Computed values

Ge2Sn3SiC6 in P1 was studied in r2SCAN (remark: doubtful: the cell and its end members may not have kept one structure), where its energy of mixing from GeSi2C3 and GeSn2C3 in the Cm structure equals 110.8 meV/atom.